| compound | symmetry | case | method | remark | result |
|---|---|---|---|---|---|
| anatase TiO2 | I41/amd | Mg on Ti's site next to a vacancy of O, charge 0, atom: Ti with 5 O at 1.77 to 2.01 Å, 2.2 Å from the defect | PBEsol ΔSCF on r²SCAN geometries | such values missed their lab check, which had only other elements | core-level Ti 2p binding-energy shift (relative to the perfect crystal) -0.38 eV |
| amorphous HfO2 between TiN(001) electrodes | - | Ti atom (bonded to 5 N at 2.03 to 2.12 Å; 2.2 Å from the defect's centre; 2.1 Å into the electrode from the electrode's outer plane) at an N vacancy (4.2 Å into the electrode from the electrode's outer plane) in a stack | LAK ΔSCF on r²SCAN geometries | atoms' shifts narrowly missed their lab check; one small model of the interface; the stack has a lower, rebuilt form | core-level Ti 2p binding-energy shift (relative to the same atom without the defect) -0.25 eV |